MoS₃SeV (P1), Ta atom occupying a Mo lattice site (next to 4 S and 2 Se), 1/4 substitution by DFT-LDA → density of states within about 0.4 eV of the Fermi energy 0.616 states/eV per atom, total magnetization of the cell 0.004 μB, maximum local spin moment 0.002 μB
Ga₄IrPt₃Sr₂ (C222) by HSE06 hybrid DFT → density of states within about 0.4 eV of the Fermi energy 0.334 states/eV per atom
TaW2Mo (P4/mmm), Sc substituting for Ta, 1 in 8 by DFT (PBEsol) → density of states within about 0.4 eV of the Fermi energy 0.464 states/eV per atom
CaMgIn (P31m), neutral Mg vacancy, 27-atom cell by r2SCAN meta-GGA → density of states within about 0.4 eV of the Fermi energy 0.589 states/eV per atom
BaGa (P6₃/mmc), neutral Ga interstitial, 24-atom supercell by r2SCAN meta-GGA (remark: doubtful) → density of states within about 0.4 eV of the Fermi energy 0.721 states/eV per atom
Hf5ZrAl2C2 (Amm2) by r2SCAN meta-GGA → density of states within about 0.4 eV of the Fermi energy 0.524 states/eV per atom, mixing energy relative to Zr₃AlC and Hf₃AlC in the Cmcm structure 0.105 meV/atom
Ga₆N₅Sb (Pm), neutral N-on-Ga antisite (site 1 of 6), 24-atom supercell by r2SCAN meta-GGA → density of states within about 0.4 eV of the Fermi energy 0.107 states/eV per atom
CuFeGe₃Mn (Imma) by r2SCAN meta-GGA → density of states within about 0.4 eV of the Fermi energy 0.531 states/eV per atom, degree of spin polarisation around EF 0.99 %, maximum local spin moment 2.875 μB, mixing energy relative to Mn₂FeGe₃ and Cu₂FeGe₃ in the Cmmm structure 23.39 meV/atom
A15 GeMo₃, Rh atom occupying a Mo lattice site, 1/24 substitution by r²SCAN+SOC → density of states within about 0.4 eV of the Fermi energy 0.534 states/eV per atom
PtS₇TeV₃ (R3m) by r2SCAN meta-GGA → density of states within about 0.4 eV of the Fermi energy 0.458 states/eV per atom, degree of spin polarisation around EF 51.79 %, maximum local spin moment 1.330 μB
Au₅Ga₂Ge₂ (C2/m), Cd atom occupying a Ga lattice site, 1/6 substitution by r2SCAN meta-GGA → density of states within about 0.4 eV of the Fermi energy 0.332 states/eV per atom
Co₃Si₅Zr₂ (C2/c) by DFT (PBEsol) → density of states within about 0.4 eV of the Fermi energy 0.360 states/eV per atom, degree of spin polarisation around EF -1.92 %, maximum local spin moment 0.276 μB
Ag₅Sc (P4/mmm), Li atom occupying an Ag lattice site (next to 9 Ag and 1 Sc), 1/20 substitution by HSE12s → density of states within about 0.4 eV of the Fermi energy 0.354 states/eV per atom
C₆Hf₃NbTa₂ (Pmm2) by r2SCAN meta-GGA → density of states within about 0.4 eV of the Fermi energy 0.244 states/eV per atom
GeHfRu₂ (Fm3̄m), Pb atom occupying a Ge lattice site, 1/8 substitution by vdW-DF3-opt1 → density of states within about 0.4 eV of the Fermi energy 0.212 states/eV per atom
C₅HfTa₂V₂ (R3m) by r2SCAN meta-GGA → density of states within about 0.4 eV of the Fermi energy 0.356 states/eV per atom